Calculated properties

crystal, symmetry, case, method, remark, result
K4SeSO6, P3m1, -1% biaxial strain in the (0001) plane, HSE06, -, calculated minimum direct energy gap 5.872 eV
Li4AgCl5, R3m, -2% uniaxial strain along [1-100], PBEsol, -, lowest ω_opt(Γ) (< 0 if imaginary) 20.22 cm^-1; ε_∞ (isotropic average) 2.815; directionally averaged long-wavelength refractive index 1.678
Si3GeS4Se4, Imm2, -, rev-vdW-DF2, doubtful: it includes the strain energy of another functional's geometry, formation energy from the elements -0.48 eV atom⁻¹
MgInNO, Pmc21, -, LDA, -, effective mass of electrons 0.14 mₑ